Computed values

compound  symmetry  functional  density of electronic states at εF [per eV per atom]
orthorhombic Y2B3C  Pmm2  r²SCAN  0.22
rhombohedral Sc-Ti-Mn compound ScTi2Mn9  R-3m  r²SCAN  0.50
hexagonal Pt-In-Sn compound Pt2InSn2  P63/mmc  r²SCAN  0.34
rhombohedral Mg-Au-Zn-Sn compound MgAu4Zn2Sn  R-3m  r²SCAN  0.30
cubic KNpB12 (potassium neptunium boride)  Fm-3m  r²SCAN  0.032
orthorhombic La-Ru-Pt compound La4RuPt2  Pbam  r²SCAN  0.60
triclinic LiRbI2Br6  P1  r2SCAN+rVV10  0.10
FePt5Sb  P4/mmm  r²SCAN  0.31
orthorhombic Ta-V-Mo compound Ta5VMo6  Immm  r²SCAN  0.61
orthorhombic Pd-Pt-Au compound Pd3Pt2Au3  Immm  r²SCAN  1.01
tetragonal Ba-Ga-Sn compound BaGa2Sn2  I4/mmm  r²SCAN  0.32
tetragonal Sc-Ag compound Sc5Ag  P4/mmm  r²SCAN  0.87
Ca5Au2Ge  I4/mcm  r²SCAN  0.37
orthorhombic Ca-Ni-Al compound CaNiAl4  Pmma  r²SCAN  0.22
La2Fe3B5  C2  r²SCAN  0.39
monoclinic ULi2SeS2  C2/m  r²SCAN  0.11
tetragonal BiSc2O2 (bismuth scandium oxide)  I4/mmm  r²SCAN  0.11
orthorhombic Hf-Ir-Pt compound Hf4IrPt3  Pmm2  r²SCAN  0.59
cubic Hf-Ta-Fe compound HfTaFe2  Fm-3m  r²SCAN  0.58
orthorhombic K-Hg-Bi compound K2Hg2Bi  Immm  r2SCAN+rVV10  0.27
Mg2Bi  P4/nmm  r2SCAN+rVV10  0.41
Mg5Au6Sn  Cmmm  r²SCAN  0.27
CaAgTl  P-6m2  r²SCAN  0.45
NaFeVSe3  P21/m  r²SCAN  0.17